DFT results

polar orthorhombic (Pca21) HfO2 with Y on 6.25% of the cation sites and Nb on 6.25% of the cation sites, stress-free, one quasi-random Hf28Y2Nb2O64 cell, uniform polarization reversal with the polar and spacer layers swapping roles
functional: r2SCAN+rVV10
remark: another path to the same state is lower
transition-state cell volume normalised by the number of cation sites: 35.47 Å³
computed bandgap (at the transition state): 3.97 eV

polar orthorhombic (Pca21) HfO2 with Si on 6.25% of the cation sites, stress-free, one quasi-random Hf30Si2O64 cell, uniform polarization reversal with the polar and spacer layers swapping roles
functional: r2SCAN+rVV10
transition-state cell volume normalised by the number of cation sites: 34.47 Å³
computed bandgap (at the transition state): 5.29 eV

In-doped rocksalt GaN with 33.3% of the cation sites substituted, stress-free, one quasi-random Ga32In16N48 cell
functional: r2SCAN+rVV10
cell volume normalised by the number of cation sites: 21.56 Å³

polar orthorhombic (Pca21) ZrO2 with Ce on 18.8% of the cation sites, stress-free, one quasi-random Zr26Ce6O64 cell, uniform polarization reversal with oxygen crossing the cation planes, through Pbcm
functional: r2SCAN+rVV10
transition-state cell volume normalised by the number of cation sites: 34.51 Å³
computed bandgap (at the transition state): 2.17 eV

boron-doped wurtzite AlN (8.33% of cation sites), (0001) film at +1% biaxial strain, one quasi-random Al44B4N48 cell, lowest unconstrained path found for polarization reversal in 48 formula units
functional: r2SCAN+rVV10
transition-state cell volume normalised by the number of cation sites: 20.49 Å³
c/a ratio in the transition-state geometry: 1.601
computed bandgap (at the transition state): 4.39 eV

oxygen-deficient wurtzite Zn0.67Mg0.33O (4.17% of O sites vacant, no charge compensation), stress-free, one quasi-random Zn32Mg16O46 cell
functional: r2SCAN+rVV10
cell volume normalised by the number of cation sites: 22.94 Å³
c/a ratio: 1.586
average internal parameter u: 0.3868

wurtzite GaN with Ti on 18.8% of the cation sites and compensating vacancies on 6.25% of the cation sites, stress-free, one quasi-random Ga36Ti9N48 cell, lowest unconstrained path found for polarization reversal in 48 formula units
functional: r2SCAN+rVV10
transition-state cell volume normalised by the number of cation sites: 23.27 Å³
c/a ratio in the transition-state geometry: 1.612
computed bandgap (at the transition state): 1.97 eV

Ge-doped polar orthorhombic (Pca2_1) Hf0.5Zr0.5O2 with Ge on 6.25% of the cation sites and uncompensated vacancies on 3.12% of the O sites, stress-free, one quasi-random Hf15Zr15Ge2O62 cell, uniform polarization reversal with the polar and spacer layers swapping roles
functional: r2SCAN+rVV10
transition-state cell volume normalised by the number of cation sites: 33.70 Å³
computed bandgap (at the transition state): 2.94 eV